Simulation summary

crystal; symmetry; system; method; remark; result
In3GaTe2S2; No. 156; -; PBEsol+D3; doubtful: the gap is so narrow that the bands may be inverted; effective mass of electrons 0.26 m0
Al2TeSe; -; freestanding sheet, two layers, parallel, Se over Te; HSE06@PBE; doubtful; valence band maximum below the vacuum level 5.4 eV
CrSiMo2N4; No. 187; 1 + 1 superlattice; PW91; doubtful: it includes the strain energy of another functional's geometry; formation energy from the elements -0.4 eV per atom
ZrS2; -; freestanding sheet, two layers, parallel, S over a deeper S; LDA; -; electron affinity 5.7 eV
Ge2SiCAs4O2; No. 1; 2 + 2 superlattice; PBEsol; -; average volume per atom 18 Å3/atom
GaSe; -; freestanding sheet, two layers, parallel, Se over Ga; HSE06; -; electron affinity 3.5 eV
Cd2SiGeN4; No. 156; 1 + 1 superlattice; PET-MAD-S 1.6 (machine-learned potential); -; B0 134 GPa
SrGaSi; No. 53; 2 + 2 superlattice; PET-OMat-S (machine-learned potential); -; formation energy from the elements -0.4 eV per atom